DFT results

With HSE06 + spin-orbit coupling, we obtain for electron carriers in O3 Sc1 Y1 (space group Imma, no. 74) a Seebeck coefficient α for a doping density of 1e+18/cm³ at 300 K of -432 μV/K, a Seebeck coefficient α for a doping density of 1e+19/cm³ at 300 K of -240 μV/K, a Seebeck coefficient α for a doping density of 1e+20/cm³ at 300 K of -84 μV/K and a Seebeck coefficient α for a doping density of 1e+21/cm³ at 300 K of -37 μV/K.

Calculations on As2 Ca1 Si1 (space group I-42d, no. 122) with r²SCAN (remark: signs depend on the cell's orientation) yield an electrooptic constant r63 of -7.04 pm/V and an electrooptic constant r41 of -1.68 pm/V.

With r²SCAN, we obtain for SrCu2As2 (space group I4/mmm) (remark: has imaginary modes) a largest imaginary phonon frequency of -44 1/cm and a high-frequency edge of the phonon DOS of 199 1/cm.

With PBEsol + spin-orbit coupling, we obtain for Pt1 W1 (space group Pmma, no. 51) a superconducting pairing gap of 0.040 meV, a London penetration length of 48 nm, a coherence length ξ of 1600 nm, a phonon-enhanced Sommerfeld coefficient of 4.7 mJ/(K² mol of formula units), a Fermi-level density of states g(EF) summed over spin of 0.72 per eV per atom and an unscreened plasma energy ħω_pl of 4.8 eV.

Calculations on electron carriers in lithium niobate-type MgTiO₃ with r2SCAN + spin-orbit coupling yield a Seebeck coefficient α for a doping density of 1e+18/cm³ at 300 K of -781 μV/K, a Seebeck coefficient α for a doping density of 1e+19/cm³ at 300 K of -583 μV/K, a Seebeck coefficient α for a doping density of 1e+20/cm³ at 300 K of -385 μV/K and a Seebeck coefficient α for a doping density of 1e+21/cm³ at 300 K of -193 μV/K.

With HSE, we obtain for kyanite-type Al₂GeO₅ an electronic contribution to the dielectric constant of 3.10, an optical index n of 1.76, a linear birefringence of 0.011, a normal-incidence reflectance below the band gap of 0.076 and an electronic part of the polarisability (αel) of 7.61 Å³ per formula unit.

Calculations on Ag2 Al1 F5 (space group Immm, no. 71) with r²SCAN yield a ΔHf of -2.54 eV/atom.

Calculations on HfNi2Si2 (space group I4/mmm) with r²SCAN (remark: without LO-TO splitting) yield an ω_max(Γ) of 514 1/cm.

Calculations on C6 Cs2 Ir1 Li1 N6 (space group Fm-3m, no. 225) with HSE yield an electronic contribution to the dielectric constant of 2.54, an optical index n of 1.59, a linear birefringence of 0.000, a normal-incidence reflectance below the band gap of 0.053 and an electronic part of the polarisability (αel) of 25.0 Å³ per formula unit.

With r²SCAN, we obtain for Mo2 N1 (space group Pmmn, no. 59) a Tc (μ* = 0.10) of 1.9 K and a Tc (μ* = 0.16) of 0.37 K.

Calculations on electron carriers in Ba2 O6 Pb1 U1 (space group Fm-3m, no. 225) with HSE06 + spin-orbit coupling (remark: The electrons are so heavy that they may hop rather than move in bands, which the calculation assumes) yield a Seebeck coefficient α for a doping density of 1e+18/cm³ at 600 K of -1014 μV/K, a Seebeck coefficient α for a doping density of 1e+19/cm³ at 600 K of -817 μV/K, a Seebeck coefficient α for a doping density of 1e+20/cm³ at 600 K of -619 μV/K and a Seebeck coefficient α for a doping density of 1e+21/cm³ at 600 K of -426 μV/K.

Calculations on Cu2 O2 Sc1 Se2 Y1 (space group P4mm, no. 99) with r²SCAN yield a highest linear electro-optical (Pockels) coefficient of 5.70 pm/V, a largest EO figure of merit n³r of 121 pm/V and a max. EO figure of merit n³r/εr (εr parallel to the field) of 4.07 pm/V.

Calculations on O3 Si1 Sn1 (space group P2/c, no. 13) with r²SCAN (remark: without LO-TO splitting) yield an ω_max(Γ) of 1149 1/cm.

Calculations on electron carriers in La2 O5 Sr2 (space group Cmce, no. 64) with HSE06 + spin-orbit coupling yield a Seebeck coefficient α for a doping density of 1e+18/cm³ at 300 K of -539 μV/K, a Seebeck coefficient α for a doping density of 1e+19/cm³ at 300 K of -342 μV/K, a Seebeck coefficient α for a doping density of 1e+20/cm³ at 300 K of -158 μV/K and a Seebeck coefficient α for a doping density of 1e+21/cm³ at 300 K of -38 μV/K.

Calculations on electron carriers in Cl1 O4 Pb1 Re1 (space group Pmn2₁, no. 31) with r2SCAN + spin-orbit coupling yield a Seebeck coefficient α for a doping density of 1e+18/cm³ at 900 K of -785 μV/K, a Seebeck coefficient α for a doping density of 1e+19/cm³ at 900 K of -586 μV/K, a Seebeck coefficient α for a doping density of 1e+20/cm³ at 900 K of -388 μV/K and a Seebeck coefficient α for a doping density of 1e+21/cm³ at 900 K of -187 μV/K.

Calculations on Br1 In1 Te1 (space group P2₁/c, no. 14) (T/K = 300) with r2SCAN+rVV10 yield a median mean free path of heat-carrying phonons of 14 nm, a median group velocity vg of the heat carriers of 1.2 km/s and a median lifetime of heat-carrying phonons of 9.7 ps.

Calculations on Cr1 S4 Ti1 Zn1 (space group Imma, no. 74) with r2SCAN+U and HSE06 yield an electronic contribution to the dielectric constant of 7.48, a lattice contribution to the permittivity ε_latt of 4.19, an optical index n of 2.73, a linear birefringence of 0.038, a normal-incidence reflectance below the band gap of 0.216 and an electronic part of the polarisability (αel) of 21.3 Å³ per formula unit.

With r²SCAN, we obtain for Al1 F6 In1 Sr1 (space group P312, no. 149) (remark: has imaginary modes) an electronic contribution to the dielectric constant of 2.32, an optical index n of 1.52, a linear birefringence of 0.018, a normal-incidence reflectance below the band gap of 0.043, an electronic part of the polarisability (αel) of 11.6 Å³ per formula unit and a highest LO frequency of the IR-active modes of 631 1/cm.

Calculations on inverse spinel MgGa₂O₄ (space group Imma, no. 74) (T/K = 600) with r²SCAN yield a median mean free path of heat-carrying phonons of 78 nm, a median group velocity vg of the heat carriers of 4.4 km/s and a median lifetime of heat-carrying phonons of 15 ps.

With r²SCAN, we obtain for Cu1 O4 Sn1 Zn1 (space group Imma, no. 74) a vibrational Helmholtz free energy at 50 K of 64 meV atom⁻¹, a vibrational Helmholtz free energy at 100 K of 62 meV atom⁻¹, a vibrational Helmholtz free energy at 200 K of 53 meV atom⁻¹, a vibrational Helmholtz free energy at 298 K of 36 meV atom⁻¹, a vibrational Helmholtz free energy at 600 K of -51 meV atom⁻¹ and a vibrational Helmholtz free energy at 1000 K of -223 meV atom⁻¹.

Calculations on valence-band holes in Ca1 Ga2 S4 (space group Cccm, no. 66) with r2SCAN + spin-orbit coupling yield a Seebeck coefficient α for a doping density of 1e+18/cm³ at 900 K of 737 μV/K, a Seebeck coefficient α for a doping density of 1e+19/cm³ at 900 K of 539 μV/K, a Seebeck coefficient α for a doping density of 1e+20/cm³ at 900 K of 341 μV/K and a Seebeck coefficient α for a doping density of 1e+21/cm³ at 900 K of 153 μV/K.

With r²SCAN, we obtain for InAlSb2 (space group P-4m2) a temperature derivative of the energy gap at 300 K of -0.36 meV/K, a zero-point renormalisation (ZPR) of Eg of -39 meV, a vibrational correction to the energy gap at 300 K including zero-point motion of -121 meV, a ΔEg (0 K → 300 K) of -82 meV and a mean optical dielectric constant of 12.00.

With r²SCAN, we obtain for Hf1 La1 O6 Sb1 (space group P-31c, no. 163) (T/K = 300) a 50% thermal conductivity accumulation frequency at 100 nm grain size of 64 1/cm and a 90% thermal conductivity accumulation frequency at 100 nm grain size of 207 1/cm.

Calculations on Ag1 Cu1 Hg1 S4 Sn1 (space group I-4, no. 82) with r²SCAN yield a ΔHf of -0.35 eV/atom.